| crystal | symmetry | theory | result |
|---|---|---|---|
| hexagonal Mo1 S4 V1 | P-6m2 | PBE+D3(BJ) | electronic DOS in a window of about ±0.2 eV centered on the Fermi energy 0.302 states/eV per atom; spin polarization near EF -37.85 %; maximum atom-resolved spin moment 0.679 μB |
| monoclinic N4 Pb1 Si2 | Cc | SCAN | direction-averaged hole mass mh (harmonic mean) 1.163 m₀ |